DFT results

removal of one neutral chlorine atom from gaseous SiCl3(O2CH)⁻ to leave SiCl2(O2CH)⁻ by ωB97M-V//ωB97X-D3(BJ) (remark: not checked against measurements) -> energy change on dissociation at 0 K 2.42 eV
In-Ga-Zn oxide (amorphous, 3:2:1 metal atomic ratio), Ga atom (bonded to 4 O; 3.39 Å from the defect) at an O vacancy (charge 0; the missing O was bonded to 2 In and 1 Ga; nearest metals In at 1.7 Å, In at 1.8 Å, Ga at 2.4 Å, In at 3.0 Å and Ga at 3.4 Å) by r²SCAN (remark: not checked against measurements; a learned potential made the glass; with the core hole its sign may differ) -> initial-state contribution to the Ga 1s binding energy shift from the average over Ga atoms in the defect-free film 0.12 eV, initial-state chemical shift of the Ga 1s XPS binding energy from the same atom's defect-free value -0.03 eV
PH3 on GaN(0001) with 75% of top Ga sites capped by NH2 and 25% by NH3, 0.95 intact molecules per nm² by rev-vdW-DF2//r2SCAN+rVV10 (remark: not checked against measurements; the slab has an unscreened polarization field) -> energy of adsorption, negative when adsorption is favorable -0.20 eV
gaseous IrF5, name: iridium pentafluoride by ωB97X-D3(BJ) -> Hirshfeld charge of the iridium atom 0.84 e, minimum Hirshfeld atomic charge q(F) -0.23 e, most positive Hirshfeld charge on a single F atom -0.10 e, spin population (Hirshfeld) of the iridium atom 1.31, min. Hirshfeld spin on one F atom 0.08, highest Hirshfeld atomic spin density on any F atom 0.21
fluorinated wurtzite ZnO (10-10) surface with an F coverage of 11.9 nm⁻², reaction Zn(CH3)* + F* + CH4(g) → Zn(CH3)2* + HF(g) at a top Zn atom (originally bonded to 4 F and 1 O), in-plane supercell area: 1.34 nm2 by ωB97M-V//r2SCAN+rVV10 (remark: not checked against measurements; a state may be metastable; the surface is metastable, as it has a lower form) -> ΔE_rxn for the ligand-uptake step 1.88 eV
AlCl3 on clean hexagonal La2O3(0001), 0.83 intact molecules per nm² by rev-vdW-DF2//r2SCAN+rVV10 (remark: not checked against measurements) -> E(adsorbate/surface) − E(surface) − ½E(Al2Cl6) -2.54 eV
gas-phase reaction SbH2(iPr) → SbH + C3H8 by ωB97M-V//PBE0-D3(BJ) (remark: not checked against measurements; the products need a change of spin) -> one-step enthalpy of the transition state relative to the reactants at 298 K 174.7 kJ/mol, activation Gibbs energy ΔG‡ at 298 K and 1 bar for a single step 174 kJ/mol, activation Gibbs energy ΔG‡ at 500 K and 1 bar for a single step 174 kJ/mol, activation Gibbs energy ΔG‡ at 700 K and 1 bar for a single step 174 kJ/mol
polar orthorhombic (Pca21) HfO2 with Lu on 6.25% of the cation sites and Ta on 6.25% of the cation sites, stress-free, one Hf28Lu2Ta2O64 SQS, homogeneous ferroelectric reversal along the tetragonal-mediated path by GGA-PBEsol (remark: the same calculation in r2SCAN+rVV10 missed its lab check; real films switch at far lower fields) -> intrinsic coercive field from the maximum slope of the switching path, forward 20.7 MV/cm, intrinsic coercive field from the maximum slope of the switching path, backward 17.0 MV/cm
gas-phase reaction Te(OSiMe3)2 → Te(OSiMe3) + OSiMe3 by a collision-limit estimate on ωB97M(2)//PBE0-D3(BJ) (remark: not checked against measurements) -> common logarithm of an upper bound on the high-pressure-limit rate constant in s⁻¹ at 200 °C -13.2, common logarithm of an upper bound on the high-pressure-limit rate constant in s⁻¹ at 300 °C -7.3, common logarithm of an upper bound on the high-pressure-limit rate constant in s⁻¹ at 400 °C -3.2
LaZn5 [P6/mmm], structure optimized with r2SCAN by LAK + Boltzmann transport with a constant mean free path (remark: the same calculation in r2SCAN missed its lab check) -> Hall carrier density at 295 K from the absolute value of the average Hall coefficient 1.87 ×10²² cm⁻³, Hall mobility at 295 K normalized to a 1 nm mean free path 1.88 cm²/(V s)
reaction SiH* → H* + Si* on Sc/Si-terminated ScSi(010) (axes c < a < b) by harmonic transition-state theory on RPBE//rev-vdW-DF2 (remark: the program warned about an electronic state) -> log₁₀ of the forward rate constant kf (s⁻¹) at 200 °C 8.9, log₁₀ of the forward rate constant kf (s⁻¹) at 300 °C 9.6, log₁₀ of the forward rate constant kf (s⁻¹) at 400 °C 10.2, log10 of the reverse rate constant in s⁻¹ at 300 °C, per site at unit coverages 7.4
gas-phase dissociative ionization e⁻ + SbH2(tBu) → SbH(tBu) + H⁺ + 2 e⁻ by B2GP-PLYP-D3(BJ)//ωB97X-D3(BJ) (remark: not checked against measurements) -> 0 K thermochemical threshold energy 16.30 eV
Be-substituted rocksalt MgO (1 Be_Mg per 16-f.u. cell), epitaxial (001) film at -1% misfit strain, monoclinic Cm by GGA-PBEsol (remark: not checked against measurements) -> lowest Γ-point optical phonon frequency (32-atom cell, no LO-TO splitting) 188 cm⁻¹, Gamma-point frequency of the top optical branch (32-atom cell, nonanalytic term omitted) 680 cm⁻¹
H at an interstitial site in amorphous Ga-Zn oxide (Ga:Zn = 5:1 at. ratio) by DD-PBE0 (remark: a learned potential made the glass; the activation energy is too high, to judge by measurements) -> σ(Em) for long-range migration from the deepest site, over samples, q = +1 0.31 eV
w-GaN(0001) capacitor (Ta(110) electrodes, shorted, V = 0), 8 cation planes thick, bcc Ta strained to fit the film, single domain by r2SCAN+rVV10 (remark: not checked against measurements; an interface reacted; carriers spilled into the film in r2SCAN+rVV10, so barriers and fields reflect a pinned band edge, not the interface) -> electric field across the film thickness (negative when opposing the polarisation) 8.0 MV/cm
reaction Cu(iPr-amd)* → Cu* + iPr-amd* on Al-terminated θ-CuAl2(001), iPr-amd: N,N'-diisopropylacetamidinate by r2SCAN+rVV10//rev-vdW-DF2 (remark: the same calculation in rev-vdW-DF2 missed its lab check; the saddle has no imaginary mode on a rigid slab) -> Ea from the adsorbed reactant 0.74 eV, saddle-point energy with respect to the gaseous reactant -3.94 eV
a free-standing (-111) film of 5 cation layers cut from monoclinic (P21/c) HfO2, with 3 H2O taken up on each face per 44 Å² cell by r2SCAN+rVV10 (remark: not checked against measurements; sensitive to the arrangement of H; the k-mesh can miss a band edge) -> ionisation energy (mean of both faces) 6.10 eV, depth of the conduction band minimum below the vacuum level, averaged over both faces 1.44 eV, calculated electronic band gap (counting any surface states) 4.66 eV
isolated system of one neutral chromium atom and one neutral yttrium atom, state: lowest found, energy reference: free atoms by scalar-relativistic CCSD(T) (remark: not checked against measurements) -> interaction energy at a separation of 0.8 Å 305.8 eV, interaction energy at a separation of 0.9 Å 181.0 eV, interaction energy at a separation of 1 Å 111.2 eV, interaction energy at a separation of 1.1 Å 68.40 eV, interaction energy at a separation of 1.2 Å 42.29 eV, interaction energy at a separation of 1.3 Å 26.02 eV
amorphous In-Ga-Zn oxide (In:Ga:Zn = 1:3:6), O atom (bonded to 1 In, 2 Ga and 1 Zn; 2.99 Å from the defect) at an O vacancy holding one H (charge +1; as H on metal; the missing O was bonded to 1 Ga and 2 Zn; nearest metals Ga at 1.8 Å, Zn at 1.9 Å, Zn at 2.3 Å, Zn at 2.6 Å and Ga at 3.3 Å) by LAK on r2SCAN geometries (remark: such values missed their lab check; a learned potential made the glass) -> nuclear quadrupole coupling constant C_Q of ¹⁷O 3.64 MHz
β-Si3N4(0001) with 6.0 NH2 and 6.0 NH per nm², band of the rock of CH3 bonded to N (mixed with the antisymmetric deformation of CH3 bonded to N; the highest in wavenumber of 4 such; one mode per cell) at the reacting site after the step N-H* + SiMe2(NMe2)2 → N-SiMe2(NMe2)* + HNMe2, 1.5 nm² cell by r2SCAN+rVV10 (remark: the product may have lower forms) -> participation of the named motion in the band 59 %
near-interfacial (V_O + NH) defect in a-SiO2/a-InGaZnO4 heterostructure model 2, at a depth of 1.7 Å in amorphous SiO2 from interface 1 by HSE (remark: one site in one model) -> net spin polarization N↑ − N↓ in charge state 0 0.00 Bohr magnetons
NHN adsorbed on N/Ti-terminated TiN(100) by rev-vdW-DF2 (remark: this method missed its lab check) -> formation energy ΔEf with respect to gaseous NH3 and H2 1.89 eV
diamond cubic Si, complex of interstitial N and a substitutional Sn atom, charge 0, spin 1/2, about Cs symmetry, nucleus: Si with 1 N at 1.73 Å and 3 Si at 2.29 to 2.65 Å, with the most spin by DD-PBE0 on HSE06 geometries (remark: sensitive to the k-mesh; the isotropic part lacks core polarization) -> isotropic HFCC of ²⁹Si -151 MHz, anisotropic ²⁹Si hyperfine constant b (A∥ = a + 2b) -37.4 MHz
Al3N4Y [Cm], interstitial H, ordered alloy by r²SCAN -> Bader charge of the H atom in charge state +1 0.28 e, Bader charge of the H atom in charge state -1 -0.76 e
amorphous WO3 slab with a surface OH density of 4.1 per nm², modeling the native oxide on tungsten, RuO4 adsorbed, 1.46 nm² periodic slab model by r2SCAN+rVV10 (remark: one patch of a glass that a learned potential made) -> μ_cell(after adsorption) − μ_cell(before adsorption), positive for the positive end outward 0.00 e Å, ZPVE contribution to the adsorption energy 0.02 eV, entropy change upon adsorption within the harmonic approximation, T = 250 °C, p = 1 bar -146 J/(mol K)
hydrogenated amorphous silicon carbonitride (SiCN:H) with 39% H (modelled as Si36N22C28H54), reaction Si-N + H2S → Si-SH + H-N of one molecule with one Si-N bond, at one 1.75 Å bond picked as typical, with the attacked Si bonded to 1 N and 3 C, and the leaving N to 3 Si at angles of 119° and 143° to the bond by r2SCAN+rVV10 (remark: not checked against measurements; the glass is a bond-switching model) -> energy of the pre-reaction complex relative to the gas-phase molecule and the bare glass -0.22 eV
Ru2Si [Pnma], jump of one host Ru atom into a neighboring Ru vacancy, 2.76 Å jump with fractional vector -0.18, -0.5, -0.22, from the 4c Ru site whose nearest neighbor is Si at 2.45 Å to the 4c Ru site whose nearest neighbor is Si at 2.44 Å by GGA-PBEsol (remark: not checked against measurements) -> migration barrier 1.95 eV, backward hop barrier 1.74 eV
amorphous-phase InGaZnO4 with a clean, unfunctionalized surface, etch step COF2(g) → COF (on 1 Ga and 1 O) + F (on 2 Zn) (COF2 breaking its C-F bond), lateral cell size: 1.16 nm² by RPBE//r2SCAN+rVV10 (remark: not checked against measurements; a higher saddle may lie on the way; one patch of a glass that a learned potential made; the path starts from an adduct; the saddle covers only a later part of the step) -> Ea (from the adsorbed state) 0.27 eV, barrier height relative to the separated reactants 0.50 eV, largest energy rise from any state to a later one on the reaction profile (overall barrier) 0.50 eV
amorphous In-Ga-Zn oxide (In:Ga:Zn = 2:3:1), Ga atom (bonded to 4 O; 2.54 Å from the defect) at interstitial H (charge -1; as a hydroxyl; nearest metals Ga at 2.5 Å, Ga at 2.6 Å, Ga at 2.6 Å, In at 2.9 Å and In at 2.9 Å) by r²SCAN (remark: such values missed their lab check; a learned potential made the glass; it may ionize in a larger cell; metals trap two of the electrons, and in HSE06 such forms are almost never as stable as charge +1) -> ⁷¹Ga QCC (C_Q) -29.7 MHz, asymmetry parameter of the nuclear quadrupole interaction 0.89
AlN [P63mc], ordered alloy with B on 1 of 4 Al sites, wurtzite structure, neutral Al3BN4 cell of symmetry P3m1, B fills whole (0001) planes by RPBE -> average cell edge a reduced to the host unit cell 3.029 Å, c_avg (host-cell basis) 4.881 Å
interstitial H in a non-crystalline In-Ga-Zn mixed oxide (In:Ga:Zn = 10:1:1 by moles of metal), number of atoms: 177, sample index: 7 by DD-PBE0 + transition-state theory with r2SCAN prefactors (remark: a learned potential made the glass; the activation energy is too high, to judge by measurements) -> Ea from an Arrhenius fit of the defect diffusivity over 100–400 °C, charge state +1 1.33 eV, lg(D0 / cm² s⁻¹), charge state +1, Arrhenius fit over 100–400 °C -0.4
silyl-transfer reaction MoCl5 + SiHCl3 → Mo(SiCl3)Cl4 + HCl in the gas phase by r2SCAN-D4//ωB97X-D3(BJ) (remark: not checked against measurements) -> 298 K reaction enthalpy 62.3 kJ/mol